HSE06 predicts that Mg1 Pd3 Y2 in P4/mmm has an average volume per atom of 19.8 Å³/atom. MACE-MPA-0 (machine-learned potential) gives LiPbCoH6 in P3m1 a G_H of 14.95 GPa, an aggregate Young's modulus Y (VRH) of 40.06 GPa, a Poisson's ratio (Voigt–Reuss–Hill average) of 0.339, a longitudinal sound velocity v_l (polycrystalline) of 3.433 km/s, a v_t (polycrystal) of 1.693 km/s and a Θ_D (elastic) of 263.8 K. HSE06 predicts that C1 Si5 in R32 has a heat of formation of 0.26 eV atom⁻¹. HSE06 predicts that Cu2 Rh2 Ta1 W1 in Imm2 has a calculated band gap E_g of 0.00 eV. GFN1-xTB (tight binding) gives InB4P3N2 in R3m an average volume per atom of 11.8 Å³/atom. HSE06 predicts that C1 Nb1 in P-6m2 (+0.8% strain applied along the [0001] axis) has a DOS within ~0.2 eV of E_F of 0.609 states/eV per atom. MS1 gives Au1 O2 Sb1 in R-3m (-3% (0001) biaxial strain, out-of-plane dimension fixed) a strain energy of 21.93 meV per atom and an average in-plane stress (tensile positive) of -6.794 GPa. PET-MAD-S 1.6 (machine-learned potential) gives Bi1 Ge1 Li1 Se3 in Cm a heat of formation of -0.58 eV atom⁻¹.